First-principles data

Ni3Si (space group #221), Li diffusion by exchange with a vacancy, Ni-site substitutional–vacancy pair, vacancy also on the Ni site by PBEsol on r2SCAN geometries (remark: the same calculation in r2SCAN missed its lab check; an upper bound) -> activation energy of diffusion at a fixed vacancy concentration 0.99 eV
polar orthorhombic (Pca21) Hf0.75Zr0.25O2 with Mg on 3.12% of the cation sites and compensating vacancies on 1.56% of the O sites, stress-free, one quasi-random Hf23Zr8MgO63 cell by r2SCAN -> mean static k value at fixed strain 22.4, ε_aa(0) at fixed strain, a being the long axis 19.6, ε_22^S (static) 23.9, static dielectric constant parallel to the polarization axis c at constant strain 23.7
the first intermediate in the aqueous cleavage of the Ge-O bond of Ge(OGeH3)2(OH)-OGeH3 (a cluster model of GeO2) by H2O2 (keeping its O-O bond), 3 further explicit waters, etchant at 1 mol/L, associative path; at this point: adduct by ωB97M-V/SMD//B3LYP-D4 -> Ge–O(leaving group) Wiberg bond index 0.58, net atomic charge of the germanium centre from intrinsic atomic orbitals 1.67 e, leaving O atom charge (IAO) -0.92 e
SiH2I2* → SiH2I* + I* step on a CoSi(100) slab with Co/Si termination and 2.6 acac per nm² already adsorbed, 1.56 nm² cell, acac: acetylacetonate by r2SCAN+rVV10//rev-vdW-DF2 (remark: the same calculation in rev-vdW-DF2 missed its lab check on clean surfaces' barriers; the slab's lower magnetic state isn't used; the clean surface's cell may differ in width) -> coverage-induced shift of the transition-state energy from its clean-surface value, both relative to the gas phase 1.70 eV
reaction Ni(tmeda)* → Ni(CH3N(CH2)CH2CH2N(CH3)CH3)* + H* on Al-terminated Ni2Al3(10-11), tmeda: tetramethylethylenediamine by optB88-vdW//rev-vdW-DF2 (remark: the same calculation in rev-vdW-DF2 missed its lab check) -> activation energy from the adsorbed reactant 1.44 eV
(2×1)-reconstructed Si(100) surface with one Si–OH and one Si–H per dimer, all Si–OH on the same side of the row, C atom (in a molecule with no bond to the surface; bonded to H and 2 C; one of 5 alike) of intact adsorbed benzaldehyde, 0.85 nm⁻² coverage by HSE06 ΔSCF on r2SCAN+rVV10 geometries (remark: its lab check passed, but had no case like this; the surface is metastable, as it has a lower form; at best metastable, as a reacted form is lower; less sure, as electrons probably drifted into a level that the hole pulls down) -> C 1s core ionization energy (relative to the vacuum level of the surface with no adsorbate, calibrated using one experimental peak) 290.05 eV
bare amorphous InGaZnO4, etch step Cl2(g) → Cl (on 1 O) + Cl (on 1 Zn) (Cl2 breaking its Cl-Cl bond), 1.16 nm² cell by r2SCAN+rVV10 (remark: one patch of a glass that a learned potential made; the molecule's bond ends only stretched, and its full parting wasn't followed) -> ΔE_ZPE for forming the product from the separated reactants 0.03 eV
cubic Y2O3 (space group Ia-3), N on O's site next to interstitial H, charge -1, spin 1/2, about C1 symmetry, nucleus: Y with 5 O at 2.24 to 2.39 Å, 1 N at 2.43 Å and 1 H at 2.53 Å, with the most spin by HSE06 (remark: this charge is never the stable one) -> net spin within the atom's Voronoi cell 0.160 electrons, l = 0 projected spin population in the atom's PAW sphere 0.007 electrons, integrated p spin density inside the atomic PAW sphere 0.027 electrons, d contribution to the site's PAW-sphere spin magnetisation 0.071 electrons, N_f↑ − N_f↓ in the atom's PAW sphere 0.004 electrons
the aqueous oxidation of the Si-H bond of Si(SiH3)3-H (a cluster model of silicon) by H2O2, no further explicit waters, etchant at 1 mol/L, one-step oxidation by ωB97M-V/C-PCM//B3LYP-D4 (remark: this method missed its lab check; the change with temperature is unreliable; a closed shell was kept, though an open one is lower; B3LYP-D4 and ωB97M-V disagree, so the saddle may be misplaced; probably too high, as this functional overestimates saddles with a long O-O bond) -> log10 of the per-bond transition state theory rate in s⁻¹ at 80 °C in 1 M etchant -16.1
gaseous Ti(NHMe)(NMe2)3, name: tris(dimethylamido)(methylamido)titanium by ωB97X-D3(BJ) -> center-to-ligand d_min(Ti–N) 1.889 Å, center-to-ligand d_max(Ti–N) 1.913 Å, narrowest N–Ti–N angle 106 °, largest N–Ti–N bond angle 112 °
elementary step HCOOH* → CHOH* + O* on the Ru(0001) surface precovered by 1.9 chd nm⁻², 1.59 nm² cell, chd: 1,3-cyclohexadiene by RPBE//rev-vdW-DF2 (remark: the clean surface's cell may differ in width) -> coverage-induced shift of the transition-state energy from its clean-surface value, both relative to the gas phase 0.30 eV
2H-MoS2 (space group P63/mmc), N on S's site next to a vacancy of S, 2H polytype, at the measured lattice, charge 0, Cs but nearly C3v symmetry, local vibrational mode: the highest of 3 by HSE06 -> ω_harm 703 1/cm
amorphous In-Ga-Zn oxide (In:Ga:Zn = 1:1:4), O atom (bonded to 1 In, 1 Ga and 2 Zn at 1.90 to 2.17 Å), defect-free, quenched sample 6 by r2SCAN with semicore states (remark: such values missed their lab check; a learned potential made the glass) -> ¹⁷O NMR quadrupolar coupling parameter C_Q 3.63 MHz
α-SnO (space group P4/nmm), vacancy of O, net spin 0 μB at charge +2 and 1 μB at charge +1 by HISS (remark: one charge is never the lowest (negative U); such values missed their lab check) -> E_rel (q = +2, from the q = +1 geometry) 0.71 eV, mean number of phonons emitted (Huang–Rhys factor) on relaxing in charge state +2 from the charge +1 geometry 38, effective mode energy in charge state +2, one-dimensional +2/+1 configuration coordinate 16 meV, effective mode energy in charge state +1, one-dimensional +2/+1 configuration coordinate 16 meV
otherwise adsorbate-free InAs(110) surface, reaction AsH2C(CH3)3(g) + CH3* → AsHC(CH3)3* + CH4(g) (exchange with a surface group; the molecule's H atom bonds to the surface group's C atom, and the rest of the molecule stays on the surface) at a surface In atom, next to an H-covered As atom, in-plane cell area 1.57 nm² by ωB97M-V//r2SCAN+rVV10 (remark: not checked against measurements) -> E_a (relative to the adsorbed state) 1.34 eV, saddle-point energy relative to the separated reactants 0.25 eV, reverse activation energy from the adsorbed products 1.65 eV
gas-phase protolysis Ru(CH2CHCH2)2(cod) + HCl → Ru(CH2CHCH2)(cod)Cl + CH3CHCH2, cod: 1,5-cyclooctadiene by PW6B95-D3(BJ)//ωB97X-D3(BJ) (remark: the same calculation in ωB97M-V missed its lab check on activation energies) -> ΔH_TS (298 K, singlet, step 2 of 2, vs. separated reactants) 59.9 kJ mol⁻¹
hexagonal La2O3 (space group #164), C_{O}, overall spin moment 0 μB when the defect charge is +6, 1 μB when it is +5, metastable arrangement when it is +5 by r2SCAN (remark: it has rearranged away from the named sites; one charge is never the lowest (negative U); an unsure charge correction; one vibration describes it poorly; such values missed their lab check) -> mean number of phonons emitted (Huang–Rhys factor) on relaxing in charge state +6 from the charge +5 geometry 47, effective mode energy in charge state +6, one-dimensional +6/+5 configuration coordinate 16 meV, mean number of phonons emitted (Huang–Rhys factor) on relaxing in charge state +5 from the charge +6 geometry 48, effective mode energy in charge state +5, one-dimensional +6/+5 configuration coordinate 18 meV, photoluminescence linewidth at 0 K for recombination of a conduction-band electron with the defect in charge state +6 0.38 eV
amorphous indium gallium oxide with an atomic In:Ga ratio of 1:2, Ga atom (bonded to 6 O; 3.80 Å from the defect) at interstitial H (charge -1; as a hydroxyl; nearest metals Ga at 2.3 Å, Ga at 2.5 Å, Ga at 2.5 Å, Ga at 2.6 Å and In at 3.0 Å) by HSE06 on r2SCAN geometries (remark: such values missed their lab check; a learned potential made the glass; metals trap two of the electrons, and in HSE06 such forms are almost never as stable as charge +1; includes a lasting rearrangement of the glass) -> ⁷¹Ga C_Q -11.4 MHz
HfZrO4 (space group Pc), Ti on Hf's site next to interstitial H, polar orthorhombic phase, Hf and Zr in alternate (001) planes, charge 0, spin 1/2, about C1 symmetry, nucleus: O with 1 Hf at 2.03 Å, 1 Zr at 2.12 Å, 1 H at 2.14 Å and 1 Ti at 2.15 Å, 2.15 Å from the atom with the most spin by DD-PBE0 on HSE06 geometries -> ¹⁷O isotropic hyperfine coupling constant 2.39 MHz, anisotropic part b of the ¹⁷O hyperfine interaction (A∥ = a_iso + 2b) -1.38 MHz, ¹⁷O quadrupole coupling constant 1.64 MHz, net spin within the atom's Voronoi cell 0.009 electrons
pristine (111) facet of Rh, ordered monolayer of the thiol C6H6S (R-SH → RS* + ½ H2, R = phenyl) by optB88-vdW on rev-vdW-DF2 geometries (remark: not checked against measurements; a small difference, which magnifies errors; at one density or more, a ring has leant over, and binds through its carbons) -> energy change per molecule added on taking the packing density from 3.22 to 4.02 per nm² (negative if energy is released) -1.6 eV, energy change per molecule added on taking the packing density from 4.02 to 4.60 per nm² (negative if energy is released) -1.8 eV
zinc-blende CdTe (space group #216), Mg_{Cd} by HSE06 -> only stable charge state 0.00 e
amorphous oxide with a metal composition of In:Ga:Zn = 1:2:1, O atom (neighbours Zn at 1.87 Å (which has 4 O), Ga at 1.90 Å (3 O), In at 2.04 Å (5 O); 3.27 Å from the defect) at an O vacancy (charge 0; the missing O was bonded to 2 Ga and 1 Zn; nearest metals Zn at 1.6 Å, Ga at 1.7 Å, Ga at 2.3 Å, Ga at 2.8 Å and Zn at 3.7 Å) by HSE06 on r2SCAN geometries (remark: such values missed their lab check; a learned potential made the glass) -> ¹⁷O NMR quadrupolar coupling parameter C_Q 6.32 MHz, electric-field-gradient (EFG) asymmetry η 0.45
SiCO glass without hydrogen (carbon content 9 at.%, represented by Si42C10O64), reaction Si-O + CH3OH → Si-OCH3 + H-O of one molecule with one Si-O bond, transition state of attack on Si bonded to 3 O and 1 C at one representative 1.67 Å bond, displacing O bonded to 2 Si at 131° to that bond by r2SCAN+rVV10 (remark: the glass is a bond-switching model) -> attacked-Si Bader charge 3.11 e, net Bader charge on the departing O -1.53 e, Bader charge q of the O from the incoming molecule -1.34 e, transferred-H Bader charge 0.65 e
β-Si3N4(0001) with 6.0 NH2 and 6.0 NH per nm², reaction Ga-N-H* + TaCl5 → Ga-N-TaCl4* + HCl (next cycle's ligand exchange; following N-H* + GaMe3 → N-GaMe2* + CH4 and then N-GaMe2* + NH3 → N-GaMe(NH2)* + CH4 and then N-GaMe(NH2)* + NH3 → N-Ga(NH2)2* + CH4; the grafted Ga is bonded to one N and one NH2 of the surface), 1.50 nm² cell by HSE06-D3(BJ)//r2SCAN+rVV10 (remark: not checked against measurements) -> E_ads before reaction (negative = bound) -2.26 eV, energy of reaction ΔE_r (reactants and products both separated) -1.38 eV, net energy change from isolated reactants to isolated products at the most favorable site examined -1.61 eV, reaction energy ΔE from non-interacting reactants to adsorbed products, desorption not included -1.84 eV, E_des of the gas-phase product 0.47 eV
the gas-phase protolysis Al(C2H5)3 + CH3SH → Al(C2H5)2(CH3S) + C2H6 by ωB97X-D3(BJ) -> new Al–S bond length in the first product 2.18 Å, MBO of the newly formed Al–S bond in product 1 1.21, Hirshfeld stockholder charge on the first product's aluminum atom 0.51 e, length of the newly formed H–C bond in the second product 1.10 Å, Mayer bond order (MBO) of the newly formed H–C bond in the second product 0.98
monoclinic HfO2 (space group P21/c), Si on Hf's site next to interstitial H, net spin 1 μB at charge 0 and 0 μB at charge -1 by HISS + one-dimensional multiphonon theory with HSE06 coupling (remark: one charge is never the lowest (negative U); one vibration describes it poorly; the host also self-traps holes; from an extrapolated curve; near or past the s-wave limit, so it only shows fast capture; such values missed their lab check badly, and real capture can be far faster) -> hole capture cross section by direct multiphonon emission at room temperature for the defect in charge state -1 9.8e-14 cm²
conversion of Al(N(CH3)2)2* and RuCl4* into Al(N(CH3)2)2Cl* and RuCl3* on aluminum/ruthenium-terminated RuAl(110) by harmonic transition-state theory on r2SCAN+rVV10//rev-vdW-DF2 (remark: the same calculation in rev-vdW-DF2 missed its lab check on barriers; the slab's lower magnetic state isn't used) -> log10 of the forward rate constant in site⁻¹ s⁻¹ at 200 °C and unit coverages 9.5, log10 of the forward rate constant in site⁻¹ s⁻¹ at 300 °C and unit coverages 10.1, log10 of the forward rate constant in site⁻¹ s⁻¹ at 400 °C and unit coverages 10.6, log10(k_rev/s⁻¹) at 300 °C, per site at unit coverages 8.7
bare wurtzite ZnO(10-10), Cl atom (in ClMoO2; bonded to Mo, and to Zn of the surface) of reacted MoO2Cl2 (split into ClMoO2 (on O and Zn) and Cl (on Zn)), coverage 0.75 per nm² by PBEsol ΔSCF on r2SCAN+rVV10 geometries (remark: not checked against measurements; other products may be lower) -> chemical shift ΔE_b of the chlorine 2p3/2 binding energy relative to chlorine bonded to molybdenum in MoO2Cl2 vapour -2.70 eV
InP (space group F-43m), ordered alloy with Si on 1 of 8 In sites, neutral In7SiP8 cell of symmetry F-43m, in shear on (111) along [11-2], other stresses relaxed by r2SCAN -> normal strain ε_n across the shear plane at γ = 1.4% 0.0 %, normal strain ε_n across the shear plane at γ = 3.5% 0.1 %, normal strain ε_n across the shear plane at γ = 7% 0.3 %, normal strain ε_n across the shear plane at γ = 10.5% 0.5 %, normal strain ε_n across the shear plane at γ = 14% 0.5 %, normal strain ε_n across the shear plane at γ = 17.5% 0.4 %
V_O with 2 added F near the m-HfO2(001)/a-SiO2 interface, 0.5 Å inside the m-HfO2 layer, measured from interface 2 by r2SCAN (remark: one site in one model; includes a wider rearrangement of the stack; not checked against measurements) -> binding energy (positive if bound) relative to 2 separate atoms of interstitial F 4.7 Å into the amorphous SiO2 (Fermi level at the VBM of monoclinic HfO2) 6.99 eV, binding energy (positive if bound) relative to 2 separate atoms of interstitial F 4.7 Å into the amorphous SiO2 (Fermi level at mid-gap of monoclinic HfO2) 6.99 eV, binding energy (positive if bound) relative to 2 separate atoms of interstitial F 4.7 Å into the amorphous SiO2 (Fermi level at the CBM of monoclinic HfO2) 2.70 eV
Ge(100)-(2×1), with one H on each dimer atom, surface Ge atom (bonded to H and 2 Ge, and to F of the adsorbate; level with the adsorbate-free surface's top heavy atom; one of 2 alike) beside reacted ClF3 (split into ClF (on H) and 2 × F (on Ge)), coverage 0.78 per nm² by r2SCAN ΔSCF on r2SCAN+rVV10 geometries (remark: a 3p hole stands in for the 3d one; other products may be lower) -> Ge 3d5/2 core ionization energy (relative to the vacuum level of the surface with no adsorbate, calibrated using one experimental peak) 34.70 eV, ΔE_B(Ge 3d5/2) relative to the substrate line 1.05 eV, Ge 3d5/2 BE shift from the substrate line (initial-state part only) 0.51 eV, final-state component of the Ge 3d5/2 CLS (referenced to the substrate line) 0.54 eV
Ti (space group P63/mmc), interstitial Cl, most stable site, Cl next to 6 Ti, Cl taken from Cl2 gas by r2SCAN (remark: not checked against measurements) -> solution energy without ZPE correction -0.68 eV, solution energy E_sol including zero-point energy -0.63 eV